Compound, Symmetry, System, Functional, Remark, Result
amorphous InZnO_x (In/Zn = 1/3), -, "Zn atom (bonded to 4 O; 3.42 Å from the defect) at an O vacancy (charge 0; the missing O was bonded to 2 In and 1 Zn; nearest metals In at 2.0 Å, In at 2.1 Å, Zn at 2.6 Å, Zn at 2.8 Å and Zn at 3.4 Å)", r2SCAN, such values missed their lab check; a learned potential made the glass; it may ionize in a larger cell, ⁶⁷Zn quadrupolar coupling constant C_Q 18.0 MHz; η_Q 0.41
"aqueous cleavage of the Si-O bond of Si-OH at a corner of the cube Si8O12, whose other corners bear H (a cluster model of SiO2) by water (helped by H3PO4)", -, "3 further explicit waters, etchant at 1 mol/L, associative path", ωB97M-V/C-PCM//B3LYP-D4, this method missed its lab check; the change with temperature is unreliable, base-10 logarithm of the per-bond Eyring rate in s⁻¹ at 80 °C and an etchant concentration of 1 mol L⁻¹ -2.0; base-10 logarithm of the per-bond Eyring rate in s⁻¹ at 160 °C and an etchant concentration of 1 mol L⁻¹ -1.4
"Al-substituted CdTe (F-43m, 3.12% Al occupancy on the Cd site, 4.5×10²⁰ cm⁻³)", -, "periodic array of neutral dopants, at the undoped r2SCAN+rVV10 lattice, no spin-orbit coupling", TASK on r2SCAN geometries, not checked against measurements, "E_F − E_C (rigid-band approximation, undoped host at the same electron concentration) 0.881 eV; N(E_F) of the undoped host with rigid bands filled to the same electron concentration 1.6e+21 per eV per cm³"
surface reaction WOCl4_ad → WOCl3_ad + Cl_ad on Si-terminated WSi2(112) (tetragonal phase) in the presence of 7.2 coadsorbed H per nm², -, 1.24 nm² cell, harmonic transition-state theory on optB88-vdW//rev-vdW-DF2, "the same calculation in rev-vdW-DF2 missed its lab check on clean surfaces' barriers; the layer rearranges into a higher form than its reference, and a lower one may exist; any barrier to entering the layer is left out; DFT didn't follow the whole path; may be too fast, as any rise to the separated fragments isn't counted", log10 of the unblocked reaction probability per gas-surface encounter at 300 °C (no blocking by the layer) 0.0
bare Co(0001), -, "B atom (in B2H5; bonded to 3 H and B, and to 3 Co of the surface) of the adsorbed product of the step B2H6 → H* + B2H5* (B2H6 dissociates at its B-H bond), coverage 1.19 per nm²", r2SCAN ΔSCF on r2SCAN+rVV10 geometries, "its lab check passed, but had no case like this; the product may have lower forms", "E_B(B 1s) (E_F = 0, calibrated to one experimental line) 189.49 eV"
bare bixbyite Y2O3(111), -, "ligand transfer O* + NbCl5 → O-NbCl4* + Cl*, which hands Cl to a top Y atom (originally bonded to 5 O), 1.94 nm² cell", RPBE//r2SCAN+rVV10, not checked against measurements, reactant adsorption energy before reaction (negative means binding) -2.29 eV
"GaAs(001)-β2(2×4), clean", -, "reaction Sb(CH3)3(g) → Sb(CH3)2* + CH3* (dissociative adsorption) at the two atoms of one dimer (bare As and bare As), the dimer is a top one, 2.55 nm² cell", transition-state theory on RPBE//r2SCAN+rVV10, r2SCAN+rVV10 missed its lab check on barriers; a higher saddle may lie on the way, "log10(rate/s⁻¹) per free site from the gas at 1 Torr, 400 °C -18.8; log10(rate/s⁻¹) per free site from the gas at 1 Torr, 550 °C -15.1; log10(rate/s⁻¹) per free site from the gas at 1 Torr, 700 °C -12.5"
diffusion of the Si vacancy along the coincidence interface of tetragonal MoSi2(110) with N-terminated wurtzite AlN(000-1), -, "matched at 4:9 surface cells, rotated by 0.1°, AlN strained by -2.8% and -3.1%", RPBE, the same calculation in r2SCAN missed its lab check; an idealized interface, "migration barrier in the easiest direction minus the bulk's, plus the segregation energy -0.33 eV"
a-InGaZnO (In:Ga:Zn = 1:2:1), -, "In atom (neighbours O at 2.05, 2.17, 2.26 and 2.31 Å; H at 1.75 Å; nearest metal Ga at 2.92 Å; 1.75 Å from the defect) at an O vacancy holding one H (charge -1; as H on metal; the missing O was bonded to 2 In and 1 Ga; nearest metals Zn at 1.6 Å, Ga at 1.7 Å, In at 2.3 Å, In at 2.5 Å and In at 3.7 Å)", HSE06 ΔSCF on r2SCAN geometries, "not checked against measurements; a learned potential made the glass; metals trap two of the electrons, and in HSE06 such forms are almost never as stable as charge +1; without the cell's charged background, about 0.2 eV higher per unit of positive charge", In 3d core-level shift (CLS) from the mean In binding energy in the pristine film -0.06 eV
(100)-oriented silicon with 10.2 × 10¹⁴ chlorine atoms/cm² added to its bare p(2×2) asymmetric-dimer surface, -, "one impact of a neutral 25 eV Xe atom, incident along the normal, aimed at a point 0.1 Å from the highest Si atom, on a line that passes 1.85 Å from Cl 1.0 Å above the top and 0.10 Å from Si at the top, slab at 0 K", r2SCAN molecular dynamics, "one trajectory, not a mean", "kinetic energy of the retained atoms at the end of the 589 fs run 6.86 eV; potential energy change at the end of the simulation (589 fs) 8.63 eV; energy transferred to the surrounding solid, modelled by damping, over the full 589 fs trajectory 7.88 eV"
carbon, Fd-3m, "B_C–C_i, charge 0, C1 but nearly Cs symmetry, local vibrational mode: the 2nd highest of 2, mainly a stretch of C-C", r2SCAN, -, harmonic vibrational frequency shift on substituting ¹³C for the defect's ¹²C -12.5 cm^-1; ¹²C→¹³C isotope shift of the harmonic frequency for one C atom 1.35 Å from the defect's C -29.7 cm^-1
O3 adsorbed on Ru(0001) precovered with 3.1 Me-amd per nm², -, "1.59 nm² cell, Me-amd: N,N'-dimethylacetamidinate", r2SCAN+rVV10//rev-vdW-DF2, "the same calculation in rev-vdW-DF2 missed its lab check on clean surfaces; includes a transfer of charge that depends on the cell, and is probably overstated; an adsorbed state may be short-lived; only a state on top of the layer, and a chemisorbed one may have been missed; it may split as it lands", "adsorption energy, with more negative values meaning stronger binding -1.94 eV"
LiF surface with (100) orientation, -, "ligand transfer F* + HI → I* + HF, which hands I to a top Li atom (originally bonded to 5 F), 1.18 nm² cell", RPBE//r2SCAN+rVV10, not checked against measurements, reactant adsorption energy before reaction (negative means binding) 0.06 eV
short-circuited Ru(0001)/Pca2_1-Hf0.5Zr0.5O2(111)/Ru(0001) heterostructure, -, "6 cation planes thick, ordered alloy, hcp Ru strained to fit the film, abrupt single-domain model, polarization counted from cubic fluorite, with In in place of all the outermost cations and 1/2 O removed for each outermost cation at its top interface, at the top electrode", PBEsol with a finer k-mesh on r2SCAN+rVV10 geometries, the same calculation in r2SCAN+rVV10 missed its lab check; includes any change in the interface's bonding, Δφ_Bn on switching P from pointing toward the electrode to pointing away from it -0.20 eV
the gas-phase dissociative electron attachment e⁻ + CrO2(OH)(OiPr) → CrO2(OH)⁻ + OiPr, -, -, ωB97M-V//ωB97X-D3(BJ), not checked against measurements; the double hybrid and the other functionals disagree, reaction threshold energy from thermochemistry at 0 K 0.09 eV
restructured C54 TiSi2(001) with 23.0 O nm⁻² adsorbed on the initially bare surface, -, 1.57 nm² cell, r2SCAN+rVV10, "a rebuilt layer, which a real surface needn't reach", "mean Bader charge before modification of surface Ti bonded to 1 O of the added atoms 1.26 e; Q_Bader (mean, after modification) of surface Ti bonded to 1 added O 1.41 e; mean bond distance ⟨r⟩ before surface treatment for the surviving backbonds to Si and Ti of a surface Ti atom to which the treatment attaches 1 O 2.708 Å; bond distance averaged over the intact back bonds from surface Ti carrying 1 added O to its Si and Ti neighbors, after modification 2.746 Å"